According to r²SCAN+rVV10, C<sub>12</sub>H<sub>8</sub>Cl<sub>2</sub>N<sub>2</sub>Pb [No. 15] has a mean Bader basin volume V<sub>Bader</sub> of N of 14.0 Å^3, a mean Bader basin volume V<sub>Bader</sub> of H of 6.5 Å^3, a mean Bader basin volume V<sub>Bader</sub> of Pb of 25.8 Å^3, a mean Bader basin volume V<sub>Bader</sub> of C of 10.1 Å^3 and a mean Bader basin volume V<sub>Bader</sub> of Cl of 35.3 Å^3.